DFT results

crystal & space group & system & functional & result & measured \\
\hline
Hf2Br6Cl & C2, #5 & gap: HSE06, wavelength: 589, thickness: 500 & an independent-particle absorption spectrum (r²SCAN+rVV10, shifted to HSE06's gap) & calculated blueshift of the optical absorption onset from the electronic band gap 0.06 eV; α at λ = 589 nm 4.16 per μm; maximum theoretical power conversion efficiency (PCE) of a solar absorber layer 500 nm thick 24.1 %; n(589 nm) 2.21; birefringence at 589 nm 0.490 & - \\
AuCuK2Br6 & P21/c, #14 & gap: HSE06, wavelength: 1550, thickness: 500 & an independent-particle absorption spectrum (r²SCAN+rVV10, shifted to HSE06's gap) & calculated blueshift of the optical absorption onset from the electronic band gap 0.06 eV; n(1550 nm) 4.58; birefringence at 1550 nm 3.770 & - \\
PbSe & Cmcm & gap: HSE06, wavelength: 589, thickness: 500 & an independent-particle absorption spectrum (r²SCAN+rVV10, shifted to HSE06's gap) & calculated blueshift of the optical absorption onset from the electronic band gap 0.04 eV; difference in optical absorption threshold between polarizations 0.50 eV; α at λ = 589 nm 18.96 per μm; maximum theoretical power conversion efficiency (PCE) of a solar absorber layer 500 nm thick 31.6 %; n(589 nm) 4.98; birefringence at 589 nm 0.734 & PbSe (NaCl-type, Fm-3m): refractive index = 4.54 (at 6000 nm) \\
monoclinic NiMg2H4 & - & gap: own, wavelength: 589, thickness: 500 & r2SCAN & calculated blueshift of the optical absorption onset from the electronic band gap 0.29 eV; calculated Kane parameter E_p for the transition across the lowest direct bandgap 0.03 eV; n(589 nm) 3.07; birefringence at 589 nm 0.092 & - \\